| crystal | symmetry | case | functional | remark | result |
|---|---|---|---|---|---|
| gas-phase reaction Al(C2H5)2(dmap) → Al(CH3N(CH3)CHCH(CH3)O)(C2H5) + C2H6 | - | dmap: 1-dimethylamino-2-propoxide | transition-state theory on CCSD(T)//PBE0-D3(BJ) with Lindemann falloff | the same calculation in ωB97M-V missed its lab check on main-group rates | lg(k/s⁻¹) at 300 °C in 100 Pa of N2 -10.0 |
| CaPb3 | Pm-3m | structure optimized with r2SCAN | DFT (PBEsol) | the lattice has imaginary phonons at 295 K in one or more functionals | ρ₀λ figure of merit in the constant-mean-free-path approximation 21.8 ×10⁻¹⁶ Ω m² |
| amorphous phase of In-Ga-Zn-O with 5:1:3 cation stoichiometry | - | O atom (bonded to 2 In and 2 Zn; to 3 In and 2 Zn without the defect; 2.88 Å from the defect) at an O vacancy holding one H (charge -1; as H on metal; the missing O was bonded to 3 In and 1 Zn; nearest metals In at 1.9 Å, Zn at 2.3 Å, In at 2.3 Å, In at 2.5 Å and In at 3.7 Å) | LAK on r2SCAN geometries | such values missed their lab check; a learned potential made the glass; it may ionize in a larger cell; metals trap two of the electrons, and in HSE06 such forms are almost never as stable as charge +1 | NQCC C_Q for ¹⁷O 4.64 MHz |
| exchange reaction Ti(CH3)Cl3(g) + AlH3(g) → TiH(CH3)Cl2(g) + AlH2Cl(g) | - | - | ωB97X-D3(BJ) | - | length of the reacting Ti–Cl bond in the first reactant 2.17 Å; Mayer bond order of the reacting Ti-Cl bond in the first reactant 1.15; Hirshfeld atomic charge on titanium in reactant 1 0.45 e; r(Al-H) for the reacting bond of reactant 2 1.59 Å; Mayer bond index for the Al-H bond that reacts in the second reactant 0.95; aluminum partial charge in reactant 2 (Hirshfeld scheme) 0.49 e |
| alpha-tin monoxide | - | W_i, μ_i = μ_i(pure element) for every species | rev-vdW-DF2 with HSE06 band edges | an unsure finite-size correction; a lower state may be missing; not checked against measurements | energy of defect formation with the Fermi level at the gap centre 3.94 eV; ground-state defect charge for E_F − E_V = E_g/2 0.00 e |
| reaction Mo(CH3NCH2)* → Mo* + CH3NCH2* on Si-terminated hexagonal MoSi2(10-11) | - | - | harmonic transition-state theory on r2SCAN+rVV10//rev-vdW-DF2 | the same calculation in rev-vdW-DF2 missed its lab check on barriers; the surface itself rearranges | lg(k_fwd/s⁻¹) at 200 °C -1.3; lg(k_fwd/s⁻¹) at 300 °C 1.0; lg(k_fwd/s⁻¹) at 400 °C 2.7; log10 of the reverse rate coefficient in s⁻¹ per surface site at 300 °C, for unit coverages of the reacting species 5.1 |
| SiH4 on unpassivated, bare Cu(100) | - | adsorbed without dissociation, 0.99/nm² | RPBE | the same calculation in r2SCAN+rVV10 missed its lab check; at best metastable, as a reacted form is lower in r2SCAN+rVV10 | ΔE_ads (negative means binding) 0.11 eV |
| the gas-phase abstraction RhCl3 + CH3 → RhCl2 + CH3Cl | - | - | r2SCAN-D4//ωB97X-D3(BJ) | the same calculation in ωB97M-V missed its lab check on transition metals' reaction enthalpies; a ground state's spin is unsure | 298 K reaction enthalpy -112.6 kJ/mol |
| HfCoP | Pnma | relaxed using the r2SCAN functional, b the shortest axis and c the longest | PBEsol + Boltzmann transport with a constant relaxation time | the same calculation in r2SCAN missed its lab check on Hall coefficients for a constant mean free path | ordinary Hall coefficient R_0 at 295 K in a weak field parallel to a (negative for electron-like carriers) -202 ×10⁻¹⁰ m³/C; ordinary low-field Hall coefficient R_H for B ∥ b at 295 K (negative for electrons) 7.21 ×10⁻¹⁰ m³/C; ordinary Hall coefficient R_0 in the low-field limit (T = 295 K, H ∥ c, negative for electrons) 111 ×10⁻¹⁰ m³/C; low-field ordinary Hall constant at 295 K, averaged over field directions (positive if hole-like) -28.0 ×10⁻¹⁰ m³/C |
| a Si dangling bond (backed by two Si and one O) near the interface of Al2O3 on Si(001) | - | 0.6 Å into the Si from interface 1, the upper (001) face of Si against Al2O3, total charge 0, reaction: Si• + HF → Si-F + H | HISS + transition-state theory with a kT/h prefactor | one path at one site in one model; a route with other bond changes is lower; the released atom ends up bonded, not free; not checked against measurements | log10 k_f (k_f in s⁻¹, ZPE-corrected) at 125 °C -7.2; log10 k_f (k_f in s⁻¹, ZPE-corrected) at 400 °C 1.3; log10 of the ZPE-corrected reverse rate constant in s⁻¹ at 125 °C -11.0; log10 of the ZPE-corrected reverse rate constant in s⁻¹ at 400 °C -1.0 |
| gas-phase dissociative electron attachment e⁻ + RhMeCl → RhMe⁻ + Cl | - | - | PBE0-D3(BJ)//ωB97X-D3(BJ) | not checked against measurements | thermodynamic energy threshold E_thr at 0 K 2.51 eV |
| first transition state in the aqueous oxidation of the Ge-Si bond of GeH2(SiH3)-SiH3 (a cluster model of SiGe) by HO2⁻ | - | 2 further explicit waters, etchant at 1 mol/L, multistep oxidation; at this point: Si-O forms | ωB97M-V/SMD//B3LYP-D4 | the vibrations don't confirm a saddle | Ge-Si Wiberg bond order (bond to the leaving group) 0.99; intrinsic atomic orbital partial charge on the central germanium atom 0.05 e; IAO charge q(Si) of the leaving atom 0.47 e |
| (K, Ta) co-doped Ruddlesden-Popper Sr2TiO4 (1 K on Sr sites and 1 Ta on Ti sites per 4 formula units) | - | lowest arrangement found, stress-free, space group Pmm2, the ideal Ruddlesden-Popper cell's axes a ≤ b | r2SCAN+rVV10 | not checked against measurements; includes local shifts around the defects | average polar displacement of Ti along a 0.000 Å; polar displacement parallel to b averaged over titanium sites 0.000 Å; mean polar off-centring of titanium along the c axis 0.030 Å; ionic polarisation (point-charge model, formal valences) 2.7 μC/cm2 |
| a-MoO3 surface (4.1 OH nm⁻²) representing the native oxide of molybdenum | - | reaction C2H5O* → C2H4O + H* at a full inhibitor layer of ethanol (bound by EtOH + OH* → C2H5O* + H2O; 3.4 per nm²), supercell area of 1.46 nm² | rev-vdW-DF2//r2SCAN+rVV10 | r2SCAN+rVV10 missed its lab check on layers' densities and losses; one patch of a glass that a learned potential made | energy change of reaction, with the gaseous product released from the surface 1.47 eV |
| anatase TiO2:Mg (1 Mg replacing Ti, 1 O vacancy, 12-formula-unit cell) | - | lowest-energy configuration found, zero stress, space group P1, axes of the ideal anatase cell with a ≤ b | DFT (PBEsol) | the same calculation in PBEsol on the r2SCAN+rVV10 structure missed its lab check | high-frequency dielectric constant along a 6.17; ε_∞ along b 5.73; optical dielectric constant along the c axis 5.67 |
| InP(100)-(2×2), ending in P dimers with one H each | - | etch step *PH + HI(g) → I (on 1 P) + *PH-H (HI splitting its H-I bond), cell area 1.39 nm² | rev-vdW-DF2//r2SCAN+rVV10 | not checked against measurements; a lower path may exist | reaction barrier with respect to the adsorbed reactant 0.75 eV; ΔE_TS (relative to the separated reactants) 0.44 eV; barrier height for the reverse reaction 0.07 eV |
| amorphous In-Ga-Zn oxide (In:Ga:Zn = 1:1:4) | - | Zn atom (bonded to 4 O; 2.12 Å from the defect) at an O vacancy holding two H (charge 0; as two H on metals; the missing O was bonded to 4 Zn; nearest metals Zn at 1.9 Å, Zn at 2.0 Å, Zn at 2.1 Å, Zn at 2.1 Å and Zn at 3.7 Å) | LAK on r2SCAN geometries | such values missed their lab check; a learned potential made the glass; includes a lasting rearrangement of the glass | ⁶⁷Zn NMR quadrupolar coupling parameter C_Q 19.6 MHz |
| amorphous oxide of In and Zn in the atomic ratio 5:1 | - | In atom (bonded to 6 O; 3.97 Å from the defect) at interstitial H (charge -1; as H on metal; nearest metals In at 1.9 Å, In at 2.0 Å, In at 2.7 Å, In at 2.9 Å and In at 3.4 Å) | r2SCAN meta-GGA | such values missed their lab check, which had only other elements; a learned potential made the glass; usually not the lowest form at this charge; includes a lasting rearrangement of the glass | quadrupole coupling constant C_Q of ¹¹⁵In -114 MHz; quadrupolar asymmetry parameter η_Q 0.67 |
| β-gallium oxide | - | O_i-O_i complex, minimum-energy configuration at every charge state | HSE06 hybrid DFT | not checked against measurements | lowest principal elastic dipole moment at charge -2 and E_F = E_v (positive sign: defect expands the lattice) 7.4 eV; intermediate principal value of the elastic dipole tensor (positive = expansive) for charge state -2, Fermi level at the VBM 19.0 eV; largest principal value of the elastic dipole tensor in charge state -2 with the Fermi level at the VBM (positive for lattice expansion) 26.7 eV |
| Si(110), with one H on each top Si atom | - | etch step (*Si)(*SiH)2SiH + HCl(g) → (*Si)(*SiH)2SiCl + H2(g) (HCl replacing H), 1.25 nm² cell | r2SCAN+rVV10 | - | zero-point vibrational energy (ZPVE) correction to the barrier height from the adsorbed state -0.02 eV; change in zero-point energy from the separated reactants to the transition state 0.00 eV; ΔE_ZPE of adsorption into the pre-reaction state 0.02 eV; ZPE correction to the reaction energy (separated reactants → separated products) -0.08 eV |
| reduced-density amorphous InGaZnO4 (ρ = 5.53 g cm⁻³) | - | O atom (bonded to 2 Ga; 3.76 Å from the defect) at interstitial H (charge +1; as a hydroxyl; nearest metals In at 2.6 Å, In at 2.7 Å, Zn at 2.8 Å, Zn at 3.0 Å and In at 3.1 Å) | r2SCAN meta-GGA | not checked against measurements; a learned potential made the glass; without the cell's charged background, about 0.2 eV higher per unit of positive charge; with the core hole its sign may differ | ΔE_B(O 1s, initial state) with respect to the pristine-film O average -0.85 eV; defect-induced initial-state shift in the O 1s binding energy of the same atom -0.12 eV |
| gas-phase reaction InCl2(Me-amd) → InCl(Me-amd) + Cl | - | Me-amd: N,N'-dimethylacetamidinato | CCSD(T)//PBE0-D3(BJ) | not checked against measurements | bond dissociation enthalpy, ΔH_298 390.1 kJ/mol |
| amorphous phase of In-Ga-Zn-O with 2:2:1 cation stoichiometry | - | O atom (bonded to 3 In; 3.49 Å from the defect) at interstitial H (charge -1; as a hydroxyl; nearest metals In at 2.5 Å, Zn at 2.5 Å, In at 2.9 Å, Zn at 3.0 Å and In at 3.2 Å) | r2SCAN meta-GGA | not checked against measurements; a learned potential made the glass; metals trap two of the electrons, and in HSE06 such forms are almost never as stable as charge +1; includes a lasting rearrangement of the glass; without the cell's charged background, about 0.2 eV higher per unit of positive charge; with the core hole its sign may differ | ΔE_B(O 1s, initial state) with respect to the pristine-film O average -0.34 eV; defect-induced initial-state shift in the O 1s binding energy of the same atom -0.23 eV |
| gas-phase reaction Zr(N(CH3)2)4 + cyclo[CH2SiH2CH2SiH2] → Zr(CH2SiH2CH2SiH2N(CH3)2)(N(CH3)2)3 | - | second reactant: a molecular model of a carbosilane ring of two Si; surface modeled: a low-k organosilicate | ωB97M-V//ωB97X-D3(BJ) | another of the model's groups binds in the highest saddle, which may lie too low | Eckart transmission coefficient for the highest-energy transition state at 100 °C 1; Eckart transmission coefficient for the highest-energy transition state at 200 °C 1; Eckart transmission coefficient for the highest-energy transition state at 300 °C 1; Eckart transmission coefficient for the highest-energy transition state at 400 °C 1 |
| gaseous Ga(iPr)Cl2 | - | - | PBE0-D3(BJ) | - | R(Ga-C), central atom-ligand 1.958 Å; R(Ga-Cl), central atom-ligand 2.137 Å; q_IAO of the central Ga 0.82 e; Bader partial charge on the Ga centre 1.45 e |
| gas-phase reaction Cu(OiPr) → Cu(OH) + propene | - | - | PBE0-D3(BJ)//ωB97M-V | not checked against measurements | one-step enthalpic barrier at 298 K 211.5 kJ/mol |
| surface reaction CH3CH2OH(ads) + Cl(ads) → CH3CH2O(ads) + HCl(ads) on Ir(111) | - | - | r2SCAN+rVV10//rev-vdW-DF2 | the same calculation in rev-vdW-DF2 missed its lab check | activation barrier with respect to the separately adsorbed reactants 1.52 eV |
| the gas-phase dissociative ionization e⁻ + YHEt2 → YHEt⁺ (rearranged) + C2H5 + 2 e⁻ | - | - | r2SCAN-D4//ωB97X-D3(BJ) | not checked against measurements | thermodynamic energy threshold E_thr at 0 K 8.14 eV |
| amorphous In-Ga-Zn oxide (In:Ga:Zn = 2:1:1) | - | In atom (with a share of the trapped electrons; neighbours O at 2.14, 2.16 and 2.22 Å; nearest metal In at 2.72 Å; 3.39 Å from the defect) at interstitial H (charge -1; as a hydroxyl; nearest metals Zn at 2.5 Å, Zn at 2.6 Å, Ga at 2.7 Å, In at 2.8 Å and Ga at 3.0 Å) | HSE06 on r2SCAN geometries | such values missed their lab check, which had only other elements; a learned potential made the glass; the structure isn't a minimum in HSE06; metals trap two of the electrons, and in HSE06 such forms are almost never as stable as charge +1; includes a lasting rearrangement of the glass | quadrupole coupling constant C_Q of ¹¹⁵In -338 MHz; quadrupolar asymmetry parameter η_Q 0.54 |
| the reactant complex of the gas-phase reaction HfCpCl3 + Si(OH)(NH2)3 → Hf(OSi(NH2)3)CpCl2 + HCl | - | singlet; second reactant: a molecular model of a silanol on nitride; surface modeled: silicon nitride | ωB97X-D3(BJ) | - | H–Cl separation for the bond created by the reaction 2.72 Å; Mayer bond index of the H-Cl bond that the reaction creates 0.00 |
| hydrogen interstitial (H_i) in a-In-Ga-Zn-O with In:Ga:Zn = 1:3:2 | - | 168-atom supercell, sample 1 | DD-PBE0 + transition-state theory with r2SCAN prefactors | a learned potential made the glass; the activation energy is too high, to judge by measurements | log10 of the defect diffusion coefficient in cm²/s at 100 °C, with the Fermi level at the CBM and trapping at charge -1 -22.3; log10 of the defect diffusion coefficient in cm²/s at 200 °C, with the Fermi level at the CBM and trapping at charge -1 -17.9; log10 of the defect diffusion coefficient in cm²/s at 300 °C, with the Fermi level at the CBM and trapping at charge -1 -14.9; log10 of the defect diffusion coefficient in cm²/s at 400 °C, with the Fermi level at the CBM and trapping at charge -1 -12.9 |
| sinoite (disilicon dinitride oxide) | - | O_N-V_N complex, charge +1, spin 1/2, about C1 symmetry, nucleus: N with 3 Si at 1.71 to 1.74 Å, 4.7 Å from the atom with the most spin | HSE06 hybrid DFT | this charge is never the stable one | p-projected spin magnetization within the atom's PAW sphere 0.038 electrons |